With DFT (PBEsol), we obtain for vacancy-compensated Sb-doped ZrO2 in the antipolar Pbca structure, 12.5% Sb on cation sites, 3.12% V_O on O sites (unstressed, disorder represented by a single Zr28Sb4O62 quasirandom cell) (remark: not checked against measurements) a relative energy (polar Pca2_1 phase = 0) of 15.0 meV per formula unit. With DFT-LDA, we obtain for monoclinic (P21/c) Hf0.5Zr0.5O2 with Y on 3.12% of the cation sites, Gd on 3.12% of the cation sites and compensating vacancies on 1.56% of the O sites (stress-free, one quasi-random Hf15Zr15YGdO63 cell) (remark: not checked against measurements) a relative energy (polar Pca2_1 phase = 0) of -29.7 meV per formula unit. With DFT (PBEsol), we obtain for P21/c ZrO2 with 3.12% of the cations replaced by La and 3.12% by Nb (unstressed, disorder represented by a single Zr30LaNbO64 quasirandom cell) (remark: not checked against measurements) a relative energy (polar Pca2_1 phase = 0) of -43.4 meV per formula unit. Calculations on antipolar orthorhombic (Pbca) HfO2 with Ta on 12.5% of the cation sites and compensating vacancies on 3.12% of the cation sites (stress-free, one quasi-random Hf27Ta4O64 cell) with DFT (PBEsol) (remark: not checked against measurements) yield a relative energy (polar Pca2_1 phase = 0) of -18.0 meV per formula unit. With r2SCAN meta-GGA, we obtain for antipolar orthorhombic (Pbca) HfO2 with Si on 3.12% of the cation sites and uncompensated vacancies on 3.12% of the O sites (stress-free, one quasi-random Hf31SiO62 cell) (remark: not checked against measurements) a relative energy (polar Pca2_1 phase = 0) of -26.1 meV per formula unit. With DFT (PBEsol), we obtain for the antipolar Pbca polymorph of HfO2 with silicon on 6.25% of the metal sites (each cation plane normal to the polar phase's b axis filled before the adjacent one is started) (variable-cell relaxation to zero stress, Hf30Si2O64 supercell) (remark: not checked against measurements) a relative energy (polar Pca2_1 phase = 0) of 12.5 meV per formula unit. With HSE06 on r2SCAN+rVV10 geometries, we obtain for monoclinic (P21/c) ZrO2 with Nb on 12.5% of the cation sites and N on 6.25% of the anion sites (stress-free, one quasi-random Zr28Nb4O60N4 cell) (remark: not checked against measurements) a relative energy (polar Pca2_1 phase = 0) of -73.2 meV per formula unit. Calculations on vacancy-compensated In-doped ZrO2 in the antipolar Pbca structure, 6.25% In on cation sites, 1.56% V_O on O sites (unstressed, disorder represented by a single Zr30In2O63 quasirandom cell) with DFT-LDA (remark: not checked against measurements) yield a relative energy (polar Pca2_1 phase = 0) of -10.4 meV per formula unit. With r2SCAN+rVV10, we obtain for tetragonal (P42/nmc) ZrO2 with Gd on 6.25% of the cation sites, Ga on 6.25% of the cation sites and compensating vacancies on 3.12% of the O sites (stress-free, one quasi-random Zr28Gd2Ga2O62 cell) (remark: this method missed its lab check) a relative energy (polar Pca2_1 phase = 0) of -35.1 meV per formula unit. Calculations on antipolar orthorhombic (Pbca) Hf0.5Zr0.5O2 doped with 12.5 cat.% Ce (unstressed, disorder represented by a single Hf14Zr14Ce4O64 quasirandom cell) with HSE06 on r2SCAN+rVV10 geometries (remark: not checked against measurements) yield a relative energy (polar Pca2_1 phase = 0) of -0.9 meV per formula unit. With r2SCAN meta-GGA, we obtain for substoichiometric antipolar Pbca Hf0.25Zr0.75O2 missing 3.12% of its oxygen atoms, with the vacancies uncompensated (unstressed, disorder represented by a single Zr24Hf8O62 quasirandom cell) (remark: not checked against measurements) a relative energy (polar Pca2_1 phase = 0) of -14.0 meV per formula unit. Calculations on the tetragonal polymorph of Hf0.5Zr0.5O2 (P42/nmc) with 3.12% of its cation sites taken by In and 3.12% by Ta (unstressed, disorder represented by a single Hf15Zr15InTaO64 quasirandom cell) with DFT (PBEsol) (remark: the same calculation in r2SCAN+rVV10 missed its lab check) yield a relative energy (polar Pca2_1 phase = 0) of 50.8 meV per formula unit. Calculations on non-polar orthorhombic (Pbcn) HfO2 with Te on 6.25% of the cation sites (stress-free, one quasi-random Hf30Te2O64 cell) with r2SCAN meta-GGA (remark: not checked against measurements) yield a relative energy (polar Pca2_1 phase = 0) of 32.4 meV per formula unit. Calculations on ZrO2 in the tetragonal P42/nmc structure with Al replacing 18.8% of the cations, charge-balanced by vacancies on 4.69% of the O sites (unstressed, disorder represented by a single Zr26Al6O61 quasirandom cell) with r2SCAN meta-GGA (remark: the same calculation in r2SCAN+rVV10 missed its lab check; the polar phase is strongly distorted; the tetragonal cell is distorted, and is tetragonal only on average) yield a relative energy (polar Pca2_1 phase = 0) of -84.4 meV per formula unit. With r2SCAN meta-GGA, we obtain for non-polar orthorhombic (Pbcn) ZrO2 with Sc on 12.5% of the cation sites and Ta on 12.5% of the cation sites (stress-free, one quasi-random Zr24Sc4Ta4O64 cell) (remark: not checked against measurements) a relative energy (polar Pca2_1 phase = 0) of 28.9 meV per formula unit. With DFT (PBEsol), we obtain for tetragonal Hf0.5Zr0.5O2:Ge (P42/nmc, Ge at 18.8% of cations) (unstressed, disorder represented by a single Hf13Zr13Ge6O64 quasirandom cell) (remark: the same calculation in r2SCAN+rVV10 missed its lab check; the polar phase is strongly distorted; the tetragonal cell is distorted, and is tetragonal only on average) a relative energy (polar Pca2_1 phase = 0) of -32.8 meV per formula unit. Calculations on tetragonal (P42/nmc) HfO2 with Mg on 6.25% of the cation sites and compensating vacancies on 3.12% of the O sites (stress-free, one quasi-random Hf30Mg2O62 cell) with HSE06 on r2SCAN+rVV10 geometries (remark: the same calculation in r2SCAN+rVV10 missed its lab check; the tetragonal cell is distorted, and is tetragonal only on average) yield a relative energy (polar Pca2_1 phase = 0) of 13.2 meV per formula unit. Calculations on Sn-substituted Pbcn HfO2 (3.12% of cation sites) containing uncompensated O-site vacancies on 3.12% of O sites (unstressed, disorder represented by a single Hf31SnO62 quasirandom cell) with r2SCAN+rVV10 (remark: not checked against measurements) yield a relative energy (polar Pca2_1 phase = 0) of 64.0 meV per formula unit. Calculations on non-polar orthorhombic (Pbcn) HfO2 with In on 18.8% of the cation sites and compensating vacancies on 4.69% of the O sites (stress-free, one quasi-random Hf26In6O61 cell) with DFT (PBEsol) (remark: not checked against measurements) yield a relative energy (polar Pca2_1 phase = 0) of 93.7 meV per formula unit. With DFT (PBEsol), we obtain for vacancy-compensated Ba-doped HfO2 in the antipolar Pbca structure, 6.25% Ba on cation sites, 3.12% V_O on O sites (unstressed, disorder represented by a single Hf30Ba2O62 quasirandom cell) (remark: not checked against measurements) a relative energy (polar Pca2_1 phase = 0) of -23.8 meV per formula unit. Calculations on antipolar o-HfO2 (Pbca) with 3.12% of cation sites occupied by Sc and 3.12% by Ta (unstressed, disorder represented by a single Hf30ScTaO64 quasirandom cell) with r2SCAN meta-GGA (remark: not checked against measurements) yield a relative energy (polar Pca2_1 phase = 0) of -15.7 meV per formula unit. With HSE06 on r2SCAN+rVV10 geometries, we obtain for non-polar orthorhombic (Pbcn) HfO2 with Al on 12.5% of the cation sites and compensating vacancies on 3.12% of the O sites, with the dopants filling adjacent cation planes in turn, normal to the polar phase's a axis (variable-cell relaxation to zero stress, Hf28Al4O62 supercell) (remark: not checked against measurements) a relative energy (polar Pca2_1 phase = 0) of -22.0 meV per formula unit. With DFT-LDA, we obtain for monoclinic P21/c ZrO2 with 9.38% cation-site Co doping and 4.69% of O sites vacant for charge compensation (unstressed, disorder represented by a single Zr29Co3O61 quasirandom cell) (remark: not checked against measurements) a relative energy (polar Pca2_1 phase = 0) of -34.5 meV per formula unit. With DFT-LDA, we obtain for antipolar orthorhombic (Pbca) HfO2 with Al on 3.12% of the cation sites and Ta on 3.12% of the cation sites (stress-free, one quasi-random Hf30AlTaO64 cell) (remark: not checked against measurements) a relative energy (polar Pca2_1 phase = 0) of -15.1 meV per formula unit.